DFT results

TlSbO₃ (P3̄1c, No. 163) by r2SCAN+rVV10 → layer electron affinity 2.50 eV, layer thickness between outermost nuclei 5.27 Å, layer strain when freed -0.4 %, layer spacing in the crystal 7.02 Å, shortest contact between layers 3.54 Å
Cs2ZnCl4 (Pnma), (100) surface, ending in Cl over Cs, from the bulk band edges by r2SCAN+rVV10 → electron affinity 1.15 eV
Co₂TaGa (100) (Fm3̄m, No. 225), outermost layer a half layer of Co, subsurface TaGa by r²SCAN → tensile surface stress averaged over directions 3.5 N/m
CdIn₂SiAs₄ (102) (I4̄2m, No. 121), outermost layer As, subsurface CdIn₂SiAs₂ by r2SCAN+rVV10 → tensile surface stress averaged over directions 0.5 N/m
Cu2InGaTe2Se2 (C2), In vacancy, in the growth that favours it most by r2SCAN+rVV10 with HSE06 band edges → formation energy with Fermi level in mid gap 1.49 eV
V₃GeC (Cmcm, No. 63), neutral vanadium vacancy, 8f (0, 0.37, 0.05), under vanadium-rich growth conditions by r²SCAN → formation energy 2.70 eV
PtS (P4₂/m, No. 84) by r²SCAN → nearest neighbours (Pt–S) 2.32 Å
Gd₃BiO₇ (P1̄, No. 2), Bi_Gd–Gd_Bi double antisite, charge: 0 by r²SCAN → energy to exchange two nearby atoms 0.88 eV
LiSrBi (001) (Pnma, No. 62), outermost layer Sr, subsurface Bi by r2SCAN+rVV10 → surface energy 0.77 J/m²
α-Al2O3 (R-3c), N on O's site next to interstitial Cu by PBE0 (remark: N_O–Cu_i(+5) may not be converged) → binding energy (positive if they attract) (N_O(+3) + Cu_i(+2) → N_O–Cu_i(+5)) -1.68 eV
alpha-GeTe, As dopant on a Ge site, in the growth limit that most favours this defect by r2SCAN+rVV10 with HSE06 band edges → formation energy with Fermi level in mid gap 0.60 eV
ZnSe (F-43m), Li migration by the interstitial mechanism, zinc-blende, charge +1 by HSE06 → migration barrier (in all three dimensions) 0.48 eV
wollastonite (CaSiO₃) (P1̄, No. 2), native Ca interstitial by HSE06 (remark: further charges may be stable) → transition level above valence band (+2/+1) 5.80 eV, transition level below conduction band (+2/+1) 0.86 eV, transition level above valence band (+1/0) 6.04 eV, transition level below conduction band (+1/0) 0.63 eV
Ag₂MgInF₇ (011) (Imma, No. 74), outermost layer a half layer of F, subsurface F, from the bulk band edges by r²SCAN → electron affinity 5.75 eV
Zr₅SiSb₃ (P6₃/mcm, No. 193), dilute limit of Hf doping by r²SCAN (remark: it replaces Zr; with a chemical potential of -1.21 eV for the replaced atom) → heat of solution from its element -0.78 eV
SnSeS (P6₃mc, No. 186) by r2SCAN+rVV10 → exfoliation energy 16.5 meV/Å², exfoliation energy 67 meV/atom, exfoliation energy from a better stacking 16.9 meV/Å²